BN (space group F-43m, no. 216), primary knock-on nitrogen atom, PKA coordinated by 4 B, 184-atom supercell, 0 K, recoil direction [-0.2 -1 -0.57], 29° from the direction to a bonded neighbor, impact parameter 0.8 Å with the B atom 1.4 Å ahead by r²SCAN molecular dynamics (remark: not checked against measurements) -> displacement threshold Td for residual damage of any type 34.2 eV, displacement threshold energy Ed for creating a Frenkel pair of any atom 34.2 eV
AlF3, primary knock-on fluorine atom, 176-atom α-AlF3 supercell at 0 K, knock-on atom bonded to 2 Al, direction [-0.74 -0.26 1 0.58], angle to nearest bond 97°, miss distance 0.1 Å at the F atom 2.9 Å ahead by r²SCAN molecular dynamics (remark: not checked against measurements) -> displacement threshold Td for residual damage of any type 23.7 eV, displacement threshold energy Ed for creating a Frenkel pair of any atom 23.7 eV
GaP (space group F-43m), recoiling P atom, bonded to 4 Ga, 144-atom cell at 0 K, kicked along [0.32 -0.48 1], 26° from pointing at a bonded neighbour, on a line that passes 1.0 Å from the Ga atom 2.1 Å ahead by r²SCAN molecular dynamics (remark: not checked against measurements; may be off, as a trajectory didn't conserve energy well) -> displacement threshold Td for residual damage of any type 37.4 eV, displacement threshold energy Ed for creating a Frenkel pair of any atom 41.0 eV
GaN (space group P63mc), recoiling N atom, wurtzite structure, bonded to 4 Ga, 192-atom cell at 0 K, kicked along [0.45 -1 0.55 0.56], 32° from pointing at a bonded neighbour, on a line that passes 1.0 Å from the Ga atom 1.6 Å ahead by r²SCAN molecular dynamics (remark: not checked against measurements) -> displacement threshold Td for residual damage of any type 15.0 eV, displacement threshold energy Ed for creating a Frenkel pair of any atom 15.0 eV